At the rev-vdW-DF2 level, 1L-WS₂ on 1L-MoS₂ (antiparallel, AbA CbC) (sites lettered from the bottom, anions in capitals, strained to a common lattice, doped by two symmetric gates, carriers at 300 K, atoms held fixed) (remark: not checked against measurements) shows an electronic free energy relative to AbA BaB stacking with 3×10¹³ electrons per cm² of 18.56 meV per unit cell.